DFT results

- RbCsS [P4/nmm, No. 129]: DFT (PBEsol) C$_{11}$ 22.74 GPa, C$_{12}$ 5.42 GPa, C$_{13}$ 10.05 GPa, C$_{33}$ 35.43 GPa, C$_{44}$ -0.69 GPa
- Y$_{2}$ScSi$_{6}$ [P6/mmm, No. 191]: hybrid DFT (HSE06) C$_{11}$ 118.2 GPa, C$_{12}$ 130.2 GPa, C$_{13}$ 50.74 GPa, C$_{33}$ 146.3 GPa, C$_{44}$ 46.57 GPa
- Hf$_{2}$RhGa [P4/mmm, No. 123]: PET-OMAD-S (machine-learned potential) C$_{11}$ 161.1 GPa, C$_{12}$ 161.9 GPa, C$_{13}$ 115.6 GPa, C$_{33}$ 182.1 GPa, C$_{44}$ 37.44 GPa
- BaAg2Br8 [I422]: SevenNet-l3i5 (machine-learned potential) C$_{11}$ 12.98 GPa, C$_{12}$ 5.81 GPa, C$_{13}$ 4.94 GPa, C$_{33}$ 11.13 GPa, C$_{44}$ -1.02 GPa